DFT results

[the Wannier-Mott model (on r2SCAN's masses and permittivity)] rutile stannic oxide (remark: by the Wannier-Mott model): theoretical exciton binding energy included in the optical gap = 0.16 eV
[the Wannier-Mott model (on r2SCAN's masses and permittivity)] S2 Se1 Zn3 in Cc, No. 9 (remark: by the Wannier-Mott model): theoretical exciton binding energy included in the optical gap = 0.05 eV